Simulation summary

compound & symmetry & case & method & remark & result \\
\hline
Ni4PtCo2 & Imm2 & - & r2SCAN meta-GGA & - & calculated band gap 0.00 eV \\
tetragonal calcium titanium trioxide & I4/mcm & +1.5% [110] uniaxial strain, lateral dimensions fixed & DFT (PBEsol) & doubtful & mean electron mass 0.75 electron masses \\
ordered PtGe0.5Si0.5 & P4/nmm & - & DFT-LDA & - & density of states within about 0.2 eV of the Fermi level 0.177 states/eV per atom \\
Al3InBAs5 & R3m & [11-20]–[1-100] shear strain: +2.25% & r2SCAN meta-GGA & doubtful: the k-mesh, or the interpolation on it, may be too coarse & energy relative to the unstrained cell 1.216 meV/atom; shear stress 0.828 GPa \\
AlAu6Ru & P4/mmm & - & MACE-MPA-0 (machine-learned potential) & doubtful: it relaxed to a cell whose proportions differ from the given one's by over 8% & elastic constant C44 29.46 GPa; highest zone-centre vibration of the computed cell 168.3 cm⁻¹; Poisson's ratio (Hill average) 0.422; longitudinal speed of sound in a polycrystal 3.215 km/s; transverse speed of sound in a polycrystal 1.179 km/s; elastic Debye temperature 154.8 K \\
Ti2Sn3SSe9 & P3m1 & - & GW (G₀W₀@HSE06) & - & calculated band gap 0.77 eV \\
Ba2LaCoO6 & Fm-3m & +1% biaxial strain in the (001) plane & PET-OMat-S (machine-learned potential) & - & volume 15.2 Å³ per atom \\
CsAgS3 & C2/c & - & DFT-LDA & doubtful & hole mass (harmonic mean over directions) 3.348 m_e \\